DFT results

* Ba3W2O9 [R-3c], hydrogen at an interstitial site (H_i): the study of a defect in HSE06 (with r2SCAN's lattice and size correction) HSE06 donor ionization energy 1.10 eV, HSE06 defect acceptor level above the VBM 3.98 eV, ionisation energy of the defect's deepest level with respect to the nearer band edge (HSE06) 1.10 eV, H⁺ interstitial formation energy at the valence band edge with respect to gas-phase H2 (HSE06 hybrid functional) -2.23 eV
* Mg2CdZnSe4 [I-42m], Bi on Mg's site: the study of a defect in HSE06 (with r2SCAN+rVV10's lattice and size correction) HSE06 donor ionization energy 0.43 eV, ionisation energy of the defect's deepest level with respect to the nearer band edge (HSE06) 0.43 eV
* rock-salt SrO [Fm-3m], Ti on Sr's site: the study of a defect in HSE06 (with r2SCAN's lattice and size correction) HSE06 donor ionization energy 0.60 eV, ionisation energy of the defect's deepest level with respect to the nearer band edge (HSE06) 1.44 eV
* CdIn2SnAs4 [I-42m], Se on As's site: a hydrogen-like model (on r2SCAN's band mass) (remark: a hydrogen-like estimate) HSE06 donor ionization energy 0.00 eV, ionisation energy of the defect's deepest level with respect to the nearer band edge (HSE06) 0.00 eV